Calculated properties

Within r²SCAN, Na5AgAs2S8 (No. 6) is found to have a mean distance from Ag to its 4 nearest neighbours of 2.602 Å and a mean distance from Na to its 4 nearest neighbours of 2.749 Å.
Within r²SCAN, Ba3Ag4In2 (No. 12) is found to have a mean distance from Ag to its 4 nearest neighbours of 3.040 Å.
Ba2Bi2LiAgS2Se4 (No. 38) was studied in r²SCAN, where its mean distance from Ag to its 4 nearest neighbours equals 2.639 Å.